Crystal  Space group  Case  Method  Remark  Result
TaNbPt  Fmmm  at the lattice parameters of TaNbNi  DFT-r2SCAN  -  average distance from each atom to its closest neighbor 2.562 Å; average distance from the Pt site to its 10 nearest neighbors 2.603 Å
C₃H₅NSe₂  P1̄  at the lattice parameters of C₃H₅NS₂  r²SCAN+D3(BJ)  -  average distance from each atom to its closest neighbor 1.237 Å; average distance from the Se site to its first coordination shell 1.883 Å
Ti3Ni3PtSb4  Cm  on the lattice of Ti3Ni3PtBi4  DFT-r2SCAN  -  average distance from each atom to its closest neighbor 2.576 Å; average distance from the Sb site to its first coordination shell 2.822 Å
Mn₃Sn  Pm3̄n  at the lattice parameters of V₃Sn  DFT-r2SCAN  -  average distance from each atom to its closest neighbor 2.540 Å; average distance from the Mn site to its 14 nearest neighbors 2.867 Å
Sc6Ru4FeCo  P4/mmm  +3% uniaxial strain along [100], other dimensions held  DFT-PBEsol  -  average distance from each atom to its closest neighbor 2.738 Å; shortest Ru–X distance (X in the first shell) 2.718 Å; maximum first-shell Ru–neighbour separation r_max 3.243 Å
AlB2-type MnB₂  -  +1.12% shear deformation between [11̄00] and [0001]  DFT-r2SCAN  -  average distance from each atom to its closest neighbor 1.919 Å; shortest Mn–X distance (X in the first shell) 2.287 Å; maximum first-shell Mn–neighbour separation r_max 2.313 Å
TiCr₅Ga₂  P4̄m2  uniaxial [100] strain of +3%, laterally clamped  DFT-r2SCAN  doubtful  average distance from each atom to its closest neighbor 2.312 Å
IrRu₇  Fm3̄m  at the lattice parameters of IrNi₇  DFT-PBEsol  -  average distance from each atom to its closest neighbor 2.494 Å; average distance from the Ru site to its 12 nearest neighbors 2.494 Å
FeIr4  C2/m  -3% biaxial strain in the (001) plane, other dimensions held  DFT-PBEsol  -  average distance from each atom to its closest neighbor 2.579 Å; shortest Fe–X distance (X in the first shell) 2.584 Å; maximum first-shell Fe–neighbour separation r_max 2.666 Å
SnSeTe  I2₁2₁2₁  at the lattice parameters of GeSeTe  DFT-HSE06  -  average distance from each atom to its closest neighbor 2.597 Å; average distance from the Sn site to its 4 nearest neighbors 2.628 Å
A15 V3Pd  Pm-3n  +3.38% shear strain between [001] and [110]  DFT-r2SCAN  -  average distance from each atom to its closest neighbor 2.457 Å; shortest V–X distance (X in the first shell) 2.391 Å; maximum first-shell V–neighbour separation r_max 2.988 Å
PF3  Ama2  +1.5% biaxial strain in the (100) plane, other dimensions held  HSE06+D3  -  average distance from each atom to its closest neighbor 1.576 Å; shortest P–X distance (X in the first shell) 1.575 Å; maximum first-shell P–neighbour separation r_max 1.578 Å
FeCo₄Pt  P6/mmm  +4.5% shear deformation between [0001] and [112̄0]  DFT-r2SCAN  -  average distance from each atom to its closest neighbor 2.398 Å; shortest Fe–X distance (X in the first shell) 2.523 Å; maximum first-shell Fe–neighbour separation r_max 2.708 Å
Sn₃Ge₃Se₅Te  P4mm  biaxially strained by +1.6% in the (001) plane, cell otherwise fixed  DFT-HSE06  -  average distance from each atom to its closest neighbor 2.711 Å; shortest Te–X distance (X in the first shell) 2.813 Å; maximum first-shell Te–neighbour separation r_max 3.289 Å
Rb₂NiF₄  I4/mmm  120° spiral magnetic order  DFT-PBEsol  -  average distance from each atom to its closest neighbor 2.243 Å
Mn₃CoNi₄  P4/mmm  biaxially strained by +3% in the (001) plane, cell otherwise fixed  DFT-PBEsol  -  average distance from each atom to its closest neighbor 2.495 Å; shortest Co–X distance (X in the first shell) 2.491 Å; maximum first-shell Co–neighbour separation r_max 2.497 Å
2H-SnS₂  -  +2.4% shear deformation between [11̄00] and [112̄0]  HSE06+D3  -  average distance from each atom to its closest neighbor 2.540 Å; shortest Sn–X distance (X in the first shell) 2.540 Å; maximum first-shell Sn–neighbour separation r_max 2.575 Å
Zr3In2Ga  P4/mmm  -2.25% uniaxial strain along [100], other dimensions held  DFT-r2SCAN  -  average distance from each atom to its closest neighbor 2.978 Å; shortest Ga–X distance (X in the first shell) 2.910 Å; maximum first-shell Ga–neighbour separation r_max 3.116 Å
V₃Se  I4̄2m  uniaxial [001] strain of +4.5%, laterally clamped  DFT-r2SCAN  -  average distance from each atom to its closest neighbor 2.457 Å; shortest Se–X distance (X in the first shell) 2.498 Å; maximum first-shell Se–neighbour separation r_max 2.539 Å
V₄Mn₅  I4/mmm  +1.5% shear deformation between [001] and [100]  DFT-r2SCAN  -  average distance from each atom to its closest neighbor 2.440 Å; shortest V–X distance (X in the first shell) 2.436 Å; maximum first-shell V–neighbour separation r_max 2.518 Å
TaMnIr₆  P4/mmm  UUD spin structure  DFT-PBEsol  -  average distance from each atom to its closest neighbor 2.689 Å
Pb₃SnSe₂Te₂  P4/mmm  uniaxial [110] strain of +1.5%, laterally clamped  DFT-r2SCAN  -  average distance from each atom to its closest neighbor 3.143 Å; shortest Te–X distance (X in the first shell) 3.156 Å; maximum first-shell Te–neighbour separation r_max 3.203 Å
YGaO₃  P4mm  at the lattice parameters of BiGaO₃  HSE06+D3  -  average distance from each atom to its closest neighbor 1.964 Å; average distance from the Y site to its 4 nearest neighbors 2.250 Å
TiSiC2  Pmm2  on the lattice of PbSiC2  r²SCAN+rVV10  -  average distance from each atom to its closest neighbor 1.808 Å; average distance from the Ti site to its 4 nearest neighbors 2.392 Å